Formula & Space group & System & Theory & Remark & Result \\
\hline
W$_4$Pt$_4$AgAu$_3$ intermetallic & I4mm & - & SCAN+rVV10 & - & D(E) averaged from about 0.4 eV below to about 0.4 eV above E$_F$ 0.409 states/eV per atom \\
Rh$_8$Co intermetallic & I4/mmm & (110) face, film 11.3 angstroms in thickness & HSE & not the ground state; doubtful: the run may have ended in a false, metastable or unconverged electronic or spin state & WF 4.54 eV \\